First-principles data

Cu2Cr3SnS8 (R-3m, #166)
functional: r2SCAN
Cu RMS displacement per axis at 298 K: 0.096 angstrom
Cr RMS displacement per axis at 298 K: 0.077 angstrom
Sn RMS displacement per axis at 298 K: 0.084 angstrom
S RMS displacement per axis at 298 K: 0.080 angstrom

Ba2YCu5S6 (C2/m, #12)
functional: r2SCAN
Ba RMS displacement per axis at 298 K: 0.100 angstrom
Y RMS displacement per axis at 298 K: 0.083 angstrom
Cu RMS displacement per axis at 298 K: 0.124 angstrom
S RMS displacement per axis at 298 K: 0.093 angstrom

Lu2NiMnO6 (P2_1/c, #14)
functional: r2SCAN+U
Lu RMS displacement per axis at 298 K: 0.064 angstrom
Ni RMS displacement per axis at 298 K: 0.060 angstrom
Mn RMS displacement per axis at 298 K: 0.053 angstrom
O RMS displacement per axis at 298 K: 0.072 angstrom

Ba2MgGa2P4 (C2/m, #12)
functional: r2SCAN
Ba RMS displacement per axis at 298 K: 0.109 angstrom
Mg RMS displacement per axis at 298 K: 0.146 angstrom
Ga RMS displacement per axis at 298 K: 0.099 angstrom
P RMS displacement per axis at 298 K: 0.097 angstrom

Sc3GeN (P4/mbm)
functional: r2SCAN
Sc RMS displacement per axis at 298 K: 0.082 angstrom
Ge RMS displacement per axis at 298 K: 0.089 angstrom
N RMS displacement per axis at 298 K: 0.069 angstrom

Cs2HgF4 (I4/mmm, #139)
functional: r2SCAN
Cs RMS displacement per axis at 298 K: 0.157 angstrom
Hg RMS displacement per axis at 298 K: 0.114 angstrom
F RMS displacement per axis at 298 K: 0.195 angstrom

Ag2Nb4O11 (Cc, #9)
functional: r2SCAN
Ag RMS displacement per axis at 298 K: 0.147 angstrom
Nb RMS displacement per axis at 298 K: 0.077 angstrom
O RMS displacement per axis at 298 K: 0.093 angstrom

BaEr2NiO5 (Immm, #71)
functional: r2SCAN+U
Ba RMS displacement per axis at 298 K: 0.088 angstrom
Er RMS displacement per axis at 298 K: 0.061 angstrom
Ni RMS displacement per axis at 298 K: 0.071 angstrom
O RMS displacement per axis at 298 K: 0.086 angstrom